DFT results

Within rev-vdW-DF2, cyclo-CH(SiH)CHCHCHCH/CoSi(100) (Co/Si termination) is found to have a d(Si_ads–Co_surf), shortest of 2.29 Å, a shortest Si-Si bond length at the adsorbate/surface interface of 2.44 Å, a d(H_ads–Co_surf), shortest of 1.65 Å, a d(C_ads–Co_surf), shortest of 2.02 Å, a d(C_ads–Si_surf), shortest of 1.96 Å and a d_Si–H of the adsorbed species of 1.71 Å. SiClF₂/CoSi₂(110) with mixed Co/Si termination was studied in rev-vdW-DF2, where its d(Si_ads–Co_surf), shortest equals 2.23 Å, its shortest Si-Si bond length at the adsorbate/surface interface equals 2.92 Å, its d(Cl_ads–Co_surf), shortest equals 2.44 Å, its d_F–Si of the adsorbed species equals 1.61 Å and its d_Si–Cl of the adsorbed species equals 2.27 Å. Si₂H₆ adsorbed on the clean Co(0001) surface (adsorbed as the whole molecule, 1.19 per square nanometre) was studied in r²SCAN+rVV10 (remark: partly dissociated, with a bond stretched by over 18%; at best metastable, as a reacted form is lower in r2SCAN+rVV10), where its length of the shortest adsorbate-to-surface Si-Co bond equals 2.23 Å, its length of the shortest adsorbate-to-surface H-Co bond equals 1.60 Å, its largest Si-Si bond length change upon adsorption equals 0.590 Å and its largest Δd(Si-H) on adsorption equals 0.263 Å.